DFT results

[LAK on r²SCAN geometries] low-density amorphous structure of InGaZnO4 at 5.53 grams per cubic centimetre, O atom (bonded to 1 Ga and 2 Zn; 3.07 Å from the defect) at an O vacancy (charge 0; the missing O was bonded to 2 In and 1 Ga; nearest metals Ga at 1.8 Å, In at 1.8 Å, In at 2.7 Å, Ga at 2.9 Å and Zn at 3.3 Å) (remark: such values missed their lab check; a learned potential made the glass): ¹⁷O quadrupole coupling constant (C_Q) = 4.44 MHz